DFT results

compound, space group, case, method, result
Zn3HgW2O8, "P1, no. 1", uniaxial [001] strain of -1.2%, DFT (PBEsol), lowest zone-center optical phonon frequency (negative if imaginary) 34.03 cm^-1; mean electronic dielectric constant ε∞ 7.285; static refractive index n(0) averaged over directions 2.699
CuCd2GaSe4, "I-4, no. 82", -, DFT (PBEsol), lowest zone-center optical phonon frequency (negative if imaginary) 46.46 cm^-1